monoclinic CaSb<sub>2</sub>H<sub>2</sub>F<sub>14</sub> (space group P2<sub>1</sub>/c) by r2SCAN => electron DOS mass m<sub>de</sub> 0.94 m₀, effective density of states at the conduction band edge at 300 K 2.3e+19 per cm³, splitting between the lowest and second-lowest conduction bands 0.44 eV, hole DOS mass m<sub>dh</sub> 21 m₀, hole effective density of states (Nv) at 300 K 2.4e+21 per cm³, E(VB) − E(VB−1) 0.00 eV